Q: What does rev-vdW-DF2//r2SCAN+rVV10 give for MoO2Cl2 adsorbed on a full inhibitor layer of methoxytrimethylsilane (bound by SiMe3(OMe) → SiC4H11O* + ½ H2; 2.6 per nm²) on pristine Mo(110) (supercell area of 1.54 nm²) (remark: not checked against measurements)?
A: The ΔE_ads for the molecularly adsorbed state (negative = stable) is -4.09 eV.

Task: estimate the scalar-relativistic CCSD(T) result for an isolated system of one neutral sodium atom and one neutral bismuth atom (lowest state found, E(AB) − E(A) − E(B)) (remark: not checked against measurements; lacks spin-orbit coupling, which matters here).
Answer: interaction energy ΔE_int at 1.5 Å 16.66 eV, interaction energy ΔE_int at 1.6 Å 11.82 eV, interaction energy ΔE_int at 1.8 Å 5.996 eV, interaction energy ΔE_int at 2 Å 2.855 eV, interaction energy ΔE_int at 2.2 Å 0.877 eV and interaction energy ΔE_int at 2.4 Å -0.206 eV

Q: What does r2SCAN + SOC + Boltzmann transport with a constant mean free path give for Pd5B2 (space group C2/c) (r2SCAN structure, axes b < c < a) (remark: the same calculation in r2SCAN missed its lab check)?
A: The Hall carrier density at 295 K from the absolute value of the average Hall coefficient is 6.03 ×10²² cm⁻³ and the Hall mobility μH at 295 K per nanometer of mean free path is 0.669 cm²/(V s).

Q: What does CCSD(T)//PBE0-D3(BJ) give for the gas-phase reaction Ir(MeCp)(C2H4)2 + H2 → IrH(C2H4)2 + MeCpH (remark: not checked against measurements)?
A: The reaction enthalpy change, ΔH_rxn (298 K) is 199.5 kJ mol⁻¹.

Q: What does ωB97M-V//ωB97X-D3(BJ) give for gaseous GaH2(OSiMe3) (name: dihydrido(trimethylsiloxo)gallium)?
A: The energy change of the cation on relaxation from the neutral geometry is -0.92 eV.

Q: What does LDA on r2SCAN+rVV10 geometries give for Sc in place of Al at the 180° domain wall on (10-10) in wurtzite AlN (the zigzag inversion boundary IDB*, charge 0, one defect per 93 Å² of wall) (remark: not checked against measurements)?
A: The defect–domain-wall binding energy (positive = attractive) is 0.092 eV and the magnitude of ΔE between the domains on either side of the wall is 0.000 eV.

Q: What does r2SCAN with HSE06 band edges give for Gd_C in 3C-carborundum (remark: an unsure finite-size correction; this method missed its lab check; 4f levels left out)?
A: The charge-state transition level (3+/4+) referenced to the VBM is 0.35 eV, the charge-state transition level (3+/4+) under the CBM is 1.88 eV, the charge-state transition level (2+/3+) referenced to the VBM is 1.11 eV and the charge-state transition level (2+/3+) under the CBM is 1.12 eV.

Task: estimate the HSE06 result for a V_O-V_Ga pair in indium gallium zinc oxide (space group P2/m) (cations ordered, O site, first shell of 2 Ga + 2 Zn with mean distance 1.99 Å, m_tot = 1 μB at q = +2 and 2 μB at q = +1, metastable (not lowest-energy) state at q = +2) (remark: may be a broken-symmetry spin state; one charge is never the lowest (negative U); from an extrapolated curve; such values missed their lab check).
Answer: relaxation energy in charge state +2, from the equilibrium geometry of charge state +1 0.93 eV and Huang-Rhys parameter for charge state +2, from the relaxed geometry of charge state +1 30